Compound; Case; Method; Remark; net Bader charge of the nickel atom in the ground state [e]; Bader charge on core-ionised Ni, counting the hole's positive charge [e]
clean NiSi(010) surface (indexed in Pnma with b as the shortest axis); "surface Ni atom (bonded to H and 4 Si, and to Si of the adsorbate; 0.1 Å below the adsorbate-free surface's top heavy atom) beside reacted SiH2 (split into SiH (on Ni and Si) and H (on Ni)), coverage 0.89 per nm²"; r²SCAN on r²SCAN+rVV10 geometries; "the thin slab distorts; the surface is metastable, as it has a lower form; other products may be lower"; -0.23; 0.10